First-principles data

Task: estimate the r2SCAN+rVV10 result for the (041) face of orthorhombic Sr₃Pd₃Sn (Cmcm, No. 63).
Answer: surface energy 0.84 J/m2

Q: What does r2SCAN meta-GGA give for the (101) face of tetragonal NdMn₄Al₈ (I4/mmm, No. 139)?
A: The surface energy is 1.57 J/m2.